Al2MnBa2O6 (R-3m, No. 166) | PBEsol | net magnetic moment 0.45 μB per atom
TaSn2MnO8 (Immm, No. 71) | PBEsol | net magnetic moment 0.33 μB per atom
AlCo (R-3m, No. 166) | MS2 | net magnetic moment 0.65 μB per atom
MnNi3La2Si4 (P-4m2, No. 115) | LDA | net magnetic moment 0.22 μB per atom
MnS2 (P-3m1, No. 164), ε_biax = +3.6% in the (0001) plane, all other strains zero | LDA | net magnetic moment 0.87 μB per atom
NiSr2O2Cl2 (I4/mmm, No. 139), ferromagnetic (001) planes stacked antiferromagnetically | PBEsol | net magnetic moment 0.00 μB per atom
Ga2Cr2SeS5 (Cm, No. 8), FM spin arrangement | PBEsol+SOC | net magnetic moment 0.60 μB per atom
FeCo4Pt (P6/mmm), +4.5% shear strain between [0001] and [11-20] | HISS | net magnetic moment 1.87 μB per atom
Mo2IrO6 (P-3m1), at 7.5 GPa | LDA (remark: not the ground state) | net magnetic moment 0.39 μB per atom
NiFe3S6 (R-3, No. 148) | LDA | net magnetic moment 0.17 μB per atom
Ni10HgAu (C2/m) | r2SCAN | net magnetic moment 0.55 μB per atom
Ni5CoFeMn (Amm2, No. 38) | r2SCAN+rVV10 | net magnetic moment 1.46 μB per atom
V2TiHfSe2Te6 (P1, No. 1) | r2SCAN+D3(BJ) | net magnetic moment 0.24 μB per atom
Mn2CoPd (P4/mmm) | LDA | net magnetic moment 2.16 μB per atom
Ga3Al3Mn2 (C222, No. 21) | HSE06 | net magnetic moment 0.75 μB per atom
Co3N (P6322, No. 182), ferromagnetic (0001) planes stacked antiferromagnetically | LAK | net magnetic moment 0.00 μB per atom